First-principles data

first transition state in the aqueous cleavage of the Si-N bond of Si(NH2)2-NH in the ring Si(NH2)2NH(SiH2NH) (a cluster model of silicon nitride) by water, 3 further explicit waters, in pure water, associative path; at this point: Si-O forms and H transfer | B3LYP-D4/C-PCM | Si-N distance (bond to the leaving group) 1.726 Å | magnitude of the imaginary frequency 50 cm-1 | Si-O distance (forming bond) 2.786 Å | angle between the forming bond and the bond to the leaving group 167 degrees
polar o-HfO<sub>2</sub> co-doped on the cation sublattice with Ga (12.5%) and Ta (12.5%), zero stress, single Hf<sub>24</sub>Ga<sub>4</sub>Ta<sub>4</sub>O<sub>64</sub> SQS, lowest-energy unconstrained switching path found, 32 f.u. reversed | r²SCAN (remark: not checked against measurements; the saddle is unconfirmed) | switching barrier 9.2 meV per formula unit
amorphous oxide with a metal composition of In:Ga:Zn = 1:1:4, Ga atom (bonded to 4 O; 3.18 Å from the defect) at an O vacancy holding two H (charge 0; as two H on metals; the missing O was bonded to 1 In and 3 Zn; nearest metals Zn at 1.9 Å, Zn at 2.1 Å, Zn at 2.3 Å, In at 2.6 Å and Zn at 3.1 Å) | r²SCAN (remark: such values missed their lab check; a learned potential made the glass) | quadrupole coupling C_Q of ⁷¹Ga 11.3 MHz | field-gradient asymmetry η 0.39
CuAl<sub>2</sub> [I4/mcm], Al self-interstitial, with one Cu atom displaced off-site | RPBE + dilute-defect thermodynamics (remark: not checked against measurements) | effective formation energy at low temperature (stoichiometric crystal) 1.30 eV
Si(100)-(2×1), with one H on each dimer atom, band of the bend of SiH bonded to three Si (6 modes per cell) at the reacting site after the step Si-H* + SiCl4 → Si-SiCl3* + HCl, 1.2 nm² cell | rev-vdW-DF2 (remark: the product may have lower forms) | harmonic wavenumber (intensity-weighted mean) 593 cm-1
InGaZnO4 [P2/m], interstitial N, Ga and Zn ordered in rows, charge +2, spin 1/2, about Cs symmetry, nucleus: Ga with 5 O at 1.83 to 2.09 Å, 2.47 Å from the atom with the most spin | DD-PBE0 on HSE06 geometries (remark: the isotropic part lacks core polarization) | isotropic ⁶⁹Ga hyperfine coupling a -19.0 MHz | axial ⁶⁹Ga hyperfine coupling b (A∥ = a + 2b) -0.59 MHz
hafnon (HfSiO<sub>4</sub>), Hf monovacancy, charge -1, spin 1/2, about C1 symmetry, nucleus: O with 1 Si at 1.69 Å and 1 Hf at 2.36 Å, with the most spin | PBEsol on HSE06 geometries (remark: this charge is never the stable one) | isotropic ¹⁷O hyperfine coupling a -17.9 MHz | axial ¹⁷O hyperfine coupling b (A∥ = a + 2b) -89.1 MHz | quadrupole coupling eQVzz/h of ¹⁷O -9.12 MHz | net spin on the atom (in its Voronoi cell) 0.610 electrons
isolated neutral Zr–Sn atom pair, minimum-energy electronic state among those found | scalar-relativistic r2SCAN | highest occupied orbital energy (1.3 Å apart) -3.97 eV | highest occupied orbital energy (1.4 Å apart) -3.46 eV | highest occupied orbital energy (1.5 Å apart) -4.07 eV | highest occupied orbital energy (1.6 Å apart) -4.04 eV | highest occupied orbital energy (1.8 Å apart) -3.88 eV | highest occupied orbital energy (2 Å apart) -4.10 eV
amorphous ternary oxide containing gallium and zinc in a mole ratio of 1 to 2, Zn atom (neighbours O at 1.93, 1.97 and 2.02 Å; H at 2.25 Å; nearest metal Zn at 2.89 Å; 2.18 Å from the defect) at an O vacancy holding one H (charge 0; as H on metal; the missing O was bonded to 1 Ga and 3 Zn; nearest metals Ga at 1.8 Å, Zn at 2.1 Å, Zn at 2.2 Å, Zn at 3.0 Å and Ga at 3.3 Å) | HSE06 on r2SCAN geometries (remark: a learned potential made the glass; this form is never the stable one in HSE06) | net s spin on the atom (in its PAW sphere) 0.020 electrons | net p spin on the atom (in its PAW sphere) 0.015 electrons | net d spin on the atom (in its PAW sphere) 0.013 electrons
all-amorphous HfO<sub>2</sub>-on-InGa<sub>3</sub>Zn<sub>2</sub>O<sub>8</sub> stack, In atom (bonded to 5 O at 2.06 to 2.22 Å; 2.2 Å from the defect's centre; 1.0 Å into the amorphous InGa3Zn2O8 from the interface) at an O vacancy (charge +2; 2.5 Å into the amorphous InGa3Zn2O8 from the interface) in a stack | HSE06 (remark: one small model of the interface; includes a wider rearrangement of the stack) | intrinsic-atomic-orbital (IAO) charge of In (ground state) 1.19 e
a shorted capacitor of polar (Pca21) HfO2 (001) between B-ended TiB2(0001) electrodes, 8 cation planes thick, AlB2-type TiB2 strained to fit the film, abrupt single-domain model, polarization counted from cubic fluorite | r2SCAN+rVV10 (remark: the same calculation in HSE06 missed its lab check) | electron barrier (interface that the polarization points away from) 2.46 eV | electron barrier (interface that the polarization points toward) 2.97 eV | hole barrier (interface that the polarization points away from) 2.61 eV | hole barrier (interface that the polarization points toward) 2.10 eV
amorphous HfO2, reaction Hf-O + H2 → Hf-H + H-O of one molecule with one Hf-O bond, at one 1.92 Å bond picked for a low transition state, with the attacked Hf bonded to 7 O, and the leaving O to 2 Hf at an angle of 113° to the bond, with the molecule beside it, before it reacts | r2SCAN+rVV10 (remark: a learned potential made the glass) | distance from the attacked Hf to the leaving O 1.93 Å | distance from the attacked Hf to the molecule's attacking H 2.79 Å | distance from the molecule's attacking H to the transferred H 0.76 Å | distance from the leaving O to the transferred H 2.93 Å
gaseous SiMe(iPr), name: isopropyl(methyl)silicon | ωB97M-V//ωB97X-D3(BJ) (remark: not checked against measurements) | adiabatic ionization energy 7.51 eV
elementary step AlH(CH<sub>3</sub>)F* → AlHF* + CH<sub>3</sub>* on RhAl(110) with mixed Al/Rh termination | harmonic transition-state theory on r2SCAN+rVV10//rev-vdW-DF2 (remark: the same calculation in rev-vdW-DF2 missed its lab check on barriers) | log10 of the forward rate constant in s⁻¹ (200 °C) 5.2 | log10 of the forward rate constant in s⁻¹ (300 °C) 6.5 | log10 of the forward rate constant in s⁻¹ (400 °C) 7.4 | log10 of the reaction probability per collision from the gas (300 °C) 0.0
single Mg adatom on bare α-quartz SiO2(0001), closed by siloxane bridges | r2SCAN+rVV10 (remark: this method missed its lab check on barriers) | hopping diffusion barrier in the easiest direction 0.013 eV
reaction Ni(Me-amd)2* → Ni(Me-amd)* + Me-amd* on Al/Ni-terminated NiAl(110) precovered with 4.9 CN per nm², 1.64 nm² cell, Me-amd: N,N'-dimethylacetamidinate | harmonic transition-state theory on RPBE//rev-vdW-DF2 (remark: the saddle has no imaginary mode on a rigid slab; the barrier may be too low, as DFT didn't follow the whole path; may be too fast, as any rise to the separated fragments isn't counted) | log10 of the backward rate constant in s⁻¹ (300 °C, per site at unit coverages) -1.2
2-ML-thick Ir film grown pseudomorphically on Ru(0001) | r2SCAN+rVV10 (remark: the program warned about an electronic state; the added element's arrangement is assumed) | work function 5.8 eV
gas-phase reaction PtF5 → PtF4 + F | a collision-limit estimate on PBE0-D3(BJ) (remark: not checked against measurements; spin-orbit coupling is treated only roughly) | log10 of an upper bound on the high-pressure rate constant in s⁻¹ (200 °C) 2.8 | log10 of an upper bound on the high-pressure rate constant in s⁻¹ (300 °C) 5.2 | log10 of an upper bound on the high-pressure rate constant in s⁻¹ (400 °C) 6.9
elementary step NH<sub>3</sub>(ads) + I(ads) → NH<sub>2</sub>(ads) + HI(ads) on the Al-terminated (110) surface of Al<sub>3</sub>Ta | rev-vdW-DF2 (remark: this method missed its lab check; a lower minimum lies just before the saddle) | activation barrier from the separately adsorbed reactants 1.42 eV
an extra Cu atom in hydrogenated amorphous silicon carbonitride (SiCN:H) with 21% H, charge +1, Fermi level at mid-gap, mean over cells' lowest sites | PBEsol on r2SCAN geometries (remark: not checked against measurements; the glass is a bond-switching model; the guest binds to a flaw of the glass in some cells; the glass settled further in some cells) | solution energy (against bulk Cu) 1.02 eV | solution energy (against a free Cu atom) -3.06 eV
gaseous Zr(O)H2⁻, doublet, anion of: dihydridooxozirconium | ωB97X-D3(BJ) | harmonic wavenumber (mode 1 of 6 in ascending order) 329 cm-1 | harmonic wavenumber (mode 2 of 6 in ascending order) 486 cm-1 | harmonic wavenumber (mode 3 of 6 in ascending order) 540 cm-1 | harmonic wavenumber (mode 4 of 6 in ascending order) 919 cm-1 | harmonic wavenumber (mode 5 of 6 in ascending order) 1352 cm-1 | harmonic wavenumber (mode 6 of 6 in ascending order) 1428 cm-1
amorphous In-Ga-Zn oxide (In:Ga:Zn = 2:1:1), In atom (bonded to 4 O; to 5 O without the defect; 3.56 Å from the defect) at interstitial H (charge -1; as a hydroxyl; nearest metals In at 2.6 Å, In at 2.6 Å, Ga at 2.6 Å, In at 3.0 Å and In at 3.1 Å) | r²SCAN (remark: not checked against measurements; a learned potential made the glass; it may ionize in a larger cell; metals trap two of the electrons, and in HSE06 such forms are almost never as stable as charge +1; includes a lasting rearrangement of the glass; without the cell's charged background, about 0.2 eV higher per unit of positive charge; with the core hole its sign may differ) | initial-state In 1s binding-energy shift (relative to its element's mean in the defect-free film) 0.25 eV | initial-state In 1s binding-energy shift (relative to the same atom without the defect) 0.03 eV
gas-phase reaction Zn(acac)2(PH3) → Zn(acac)2 + PH3, acac: acetylacetonato | ωB97M-V//PBE0-D3(BJ) (remark: not checked against measurements; a ligand is only loosely held) | bond dissociation enthalpy at 298 K 11.1 kJ/mol | Gibbs energy of reaction at 298 K and 1 bar -20 kJ/mol | Gibbs energy of reaction at 500 K and 1 bar -45 kJ/mol | Gibbs energy of reaction at 700 K and 1 bar -69 kJ/mol
D024 HfPt<sub>3</sub>, DFT-r2SCAN optimised crystal structure | LAK + Boltzmann transport with a constant relaxation time (remark: the same calculation in r2SCAN missed its lab check on Hall coefficients for a constant mean free path; a component's sign depends on the scattering that is assumed) | ordinary weak-field Hall coefficient at 295 K (negative if electron-like) (field along a) 19.9 ×10⁻¹⁰ m³/C | ordinary weak-field Hall coefficient at 295 K (negative if electron-like) (field along c) 87.6 ×10⁻¹⁰ m³/C | ordinary weak-field Hall coefficient at 295 K (negative if electron-like) (averaged over directions) 42.5 ×10⁻¹⁰ m³/C